Simulation summary

Formula; Space group; Functional; Remark; Formation energy referenced to the P-3m1 phases of Zr2S and Hf2S [meV atom⁻¹]
Hf3Zr5S4; Cm; optB88-vdW; doubtful: it includes the strain energy of another functional's geometry; 0.768